Simulation summary

With rev-vdW-DF2, we obtain for GaMe2(OiPr) adsorbed on bare Cu(111) (coverage 0.67 per nm², intact) a shortest bond from adsorbate O to surface Cu of 1.98 Å.